Ta-Cr compound Ta₅Cr₄ (space group I4/mmm, tetragonal) by r²SCAN → volume 15.1 Å³ per atom